First-principles data

Compound  Case  Theory  Remark  Result
gaseous SeBr(NH2)  name: amidobromoselenium  ωB97X-D3(BJ)  -  Se-Br internuclear distance 2.337 Å; Se-N internuclear distance 1.791 Å; bromine–selenium–nitrogen angle 104 deg
CuAu-ordered GaAlAs₂  W interstitial (Wᵢ), ordered compound, μi set to the pure elements  rev-vdW-DF2 with HSE06 band edges  a lower state may be missing; not checked against measurements  defect formation energy at mid-gap 4.52 eV; equilibrium charge state for a mid-gap Fermi level 0.00 e
the reaction C2H5* → C2H4* + H* on Ir(111)  -  r2SCAN+rVV10//rev-vdW-DF2  not checked against measurements  reaction energy with each species adsorbed separately -0.38 eV
O vacancy with added 2 H near the interface of orthorhombic Hf0.5Zr0.5O2(100) on amorphous SiO2  located 0.3 Å inside the orthorhombic Hf₀.₅Zr₀.₅O₂ layer from interface 1  r²SCAN  one site in one model; the passivant doesn't stay bonded at the defect; this method missed its lab check  O–H interatomic distance, q = +4 0.969 Å; harmonic O-H stretch frequency at charge +4 3685 cm^-1; anharmonic O-H stretch vibration wavenumber, q = +4 3498 cm^-1; harmonic O-D bond-stretching wavenumber, charge state q = +4 2683 cm^-1; anharmonic ν(O-D), q = +4 2583 cm^-1
Al-doped antipolar orthorhombic Pbca ZrO₂ with 6.25% Al on the cation sites and 1.56% charge-compensating O vacancies on the O sites  in-plane cell vectors of the polar phase's (111) plane scaled by 0% biaxial strain, own orientation of lowest energy, one special quasi-random Zr₃₀Al₂O₆₃ cell  LDA  not checked against measurements  shortest axis of the pseudocubic unit cell 4.999 Å; pseudocubic lattice parameter bpc, with apc ≤ bpc ≤ cpc 5.028 Å; length of the longest pseudocubic cell edge 5.180 Å
cleavage of the Si–N bond by aqueous HF₂⁻ in the Si(NH₂)₃-N(CH₃)SiH₃ cluster model of SiCN  associative attack at 1 molar etchant, with 3 more water molecules included explicitly  PBE0-D3(BJ)/SMD//B3LYP-D4  this method missed its lab check  ΔG(separated reactants → reactant complex) at 25 °C 13.6 kJ mol⁻¹; Gibbs free energy of the first transition state (Si-F bond formation) relative to the separated reactants at 25 °C 42.1 kJ mol⁻¹; G_rel of the 1st intermediate (adduct, T = 25 °C, referenced to separated reactants) -15.8 kJ mol⁻¹; second-intermediate free energy referenced to the free reactants (adduct, 25 °C) 43.6 kJ mol⁻¹; Gibbs free energy change for forming the third intermediate (adduct) from the isolated reactants at 25 °C 5.6 kJ mol⁻¹; Gibbs free energy of the fourth transition state (Si-N bond cleavage) relative to the separated reactants at 25 °C 19.6 kJ mol⁻¹
InMe3 on the adsorbate-free Ti(0001) surface  coverage 0.84 per nm², reacted: split into InCH3 (on Ti) and 2 × CH3 (on Ti), 2 In-C bonds opened  r2SCAN+rVV10  this method missed its lab check; the slab's magnetism is unchecked; the slab's magnetism is probably much exaggerated; other products may be lower  reactive adsorption energy relative to the gas-phase molecule (negative = exothermic) -5.05 eV
AlN  C-vacancy pair (C_N–Va_N), charge +1, spin 1/2, about Cs symmetry, nucleus: C with 4 Al at 1.85 to 1.99 Å, part of the defect, 4.44 Å from the atom with the most spin  HSE  -  isotropic HFCC for ¹³C 19.1 MHz; axial component b of the carbon-13 hyperfine tensor (A∥ = a + 2b) 11.4 MHz; net spin within the atom's Voronoi cell 0.116 electrons; PAW-sphere s spin population of the atom 0.005 electrons; PAW-sphere p spin population of the atom 0.065 electrons